DFT results

Task: estimate the r²SCAN+U result for Li2Ni2TeO6 (C2/m).
Answer: magnetic moment 0.0 μB per atom

Q: What does r²SCAN+rVV10 give for Cl2 O1 V2 (I4/mmm)?
A: The magnetic moment is 0.0 μB per atom.

Q: What does r²SCAN+rVV10 give for Ba1 Hg1 S2 (R-3m)?
A: The magnetic moment is 0.0 μB per atom.

Q: What does DFT (r2SCAN) give for F6 Rb2 S1 (Pc)?
A: The magnetic moment is 0.0 μB per atom.

Task: estimate the DFT (r2SCAN) result for Li6AsF3 (P-3).
Answer: magnetic moment 0.0 μB per atom

Task: estimate the DFT (r2SCAN) result for LiScIr2H6 (Fm-3m).
Answer: magnetic moment 0.0 μB per atom

Q: What does DFT (r2SCAN) give for Ca1 O6 Pb1 Ti2 (I4mm)?
A: The magnetic moment is 0.0 μB per atom.

Task: estimate the DFT (PBE) result for ordered Mg0.5Zn0.5Au (Fm-3m).
Answer: magnetic moment 0.0 μB per atom

Task: estimate the DFT (r2SCAN) result for Al1 Mn2 Ni4 Ti1 (P4/mmm).
Answer: magnetic moment 1.2 μB per atom

Q: What does r²SCAN+U give for Co1 Mn2 Na1 O6 (P1)?
A: The magnetic moment is 0.6 μB per atom.

Q: What does hybrid DFT (HSE06) give for ordered Na0.2Li0.8F (R-3m)?
A: The magnetic moment is 0.0 μB per atom.

Q: What does DFT (r2SCAN) give for B4 O12 Si3 (Cmc2_1)?
A: The magnetic moment is 0.0 μB per atom.

Q: What does r²SCAN+rVV10 give for H1 Ir1 O2 (R3m)?
A: The magnetic moment is 0.0 μB per atom.

Q: What does DFT (PBE) give for Cl3 Dy2 O3 Tb1 (Cmme) (remark: 4f moments left out)?
A: The magnetic moment is 0.0 μB per atom.

Q: What does rev-vdW-DF2 give for Br3 C3 N3 O3 (Fmm2)?
A: The magnetic moment is 0.0 μB per atom.

Q: What does DFT (r2SCAN) give for Ag1 B2 Zr2 (P6_3/mmc)?
A: The magnetic moment is 0.1 μB per atom.

Task: estimate the DFT (PBE) result for Au4 Ho1 (P2_1/m) (remark: 4f moments left out).
Answer: magnetic moment 0.0 μB per atom

Task: estimate the r²SCAN+rVV10 result for Ga1 Li1 Pd1 Ti1 (F-43m).
Answer: magnetic moment 0.0 μB per atom

Task: estimate the DFT (PBE) result for CoNiAlSi (P21).
Answer: magnetic moment 0.0 μB per atom

Task: estimate the DFT (r2SCAN) result for lead bismuth oxyiodide (C2/m).
Answer: magnetic moment 0.0 μB per atom

Q: What does r²SCAN+rVV10 give for HgCl (P-1)?
A: The magnetic moment is 0.0 μB per atom.

Q: What does r²SCAN+rVV10 give for HgSeS2 (C2)?
A: The magnetic moment is 0.0 μB per atom.

Task: estimate the DFT (PBE) result for aluminum orthoarsenate (F-43m).
Answer: magnetic moment 0.0 μB per atom

Task: estimate the DFT (PBE) result for Ca3 H2 Pb1 (Cmcm).
Answer: magnetic moment 0.0 μB per atom